First-principles data

| Formula | Space group | System | Method | Result |
|---|---|---|---|---|
| NO2 | C2221 | - | rev-vdW-DF2 | magnetization M 0.00 μB per atom |
| GdGaO2 (gadolinium gallium oxide) | Pmmn | - | DFT-r2SCAN | maximum on-site magnetic moment 6.83 μ_B; net magnetization 0.00 T; Fermi-level spin polarization magnitude 0.00 %; energy change from FM to the most stable non-FM ordering -5 meV per magnetic atom |
| Sr2SnI3 | P-3m1 | - | DFT-HSE06 | calculated Eg (direct) 0.63 eV; calculated Eg (with SOC) 0.55 eV |
| Mn3OsB | P4mm | - | DFT-r2SCAN | average volume per atom 12.0 A^3/atom |
| Be4Te3Se | P-4m2 | - | AFQMC on cohesion (with the RPA's size correction) | AFQMC atomization energy per atom 3.61 eV per atom; correlation share of E_coh 33 % |
| Zr2Ir3Pt3 intermetallic | Pmmm | (010) slab | DFT-PBEsol | surface energy γ 2.88 J/m^2 |
| Ta3Te | P4/nmm | (001) surface | DFT-r2SCAN | electron work function 3.80 eV |
| BeB2C2 | Cc | - | DFT-HSE06 | calculated band gap Eg 2.20 eV |
| LaNi2Al5 | Immm | - | DFT-r2SCAN | bulk modulus B0 101 GPa |
| HfMnSn2 | Pnnm | - | DFT-r2SCAN | maximum on-site magnetic moment 3.69 μ_B; net magnetization 0.50 T; Fermi-level spin polarization magnitude 6 %; energy change from FM to the most stable non-FM ordering 12 meV per magnetic atom |
| La2Co2S5 (lanthanum cobalt sulfide) | R-3m | - | r2SCAN+rVV10 | average volume per atom 24.7 A^3/atom |
| In3MoO6 (indium molybdenum oxide) | R3 | start: HSE06 | spin-polarised G0W0@HSE06 (with r2SCAN+U's spin-orbit coupling added) | G0W0(HSE06) quasiparticle gap including SOC 1.60 eV; CBM spin splitting (G0W0+SOC, HSE06 starting point) 0.00 eV; separation between the CBM and the lowest empty d state in spin-orbit-corrected one-shot GW starting from HSE06 2.41 eV |
| CaNi5H7 | P63mc | - | DFT-r2SCAN | bulk modulus B0 117 GPa |
| CrSn2O6 (chromium tin oxide) | P-31m | - | r2SCAN+U+rVV10 | average volume per atom 11.0 A^3/atom |
| CsAgI2 (cesium silver iodide) | I4/mcm | - | DFT-r2SCAN | magnetization M 0.00 μB per atom |
| LiCaFeN2 (lithium calcium iron nitride) | P3m1 | - | DFT-r2SCAN | ΔEf -0.65 eV per atom |